OH-terminated 4H-SiC(0001) (one OH per surface Si atom), band of the umbrella of CH3 bonded to N (mixed with the antisymmetric deformation of CH3 bonded to N; 6 modes per cell) at the reacting site after the step O-H* + Hf(NMe2)4 → O-Hf(NMe2)3* + HNMe2, 1.0 nm² surface cell by r2SCAN+rVV10 (remark: not checked against measurements; an idealized termination; the product may have lower forms) => per-cell infrared absorption intensity for light polarized normal to the surface 1.3 km/mol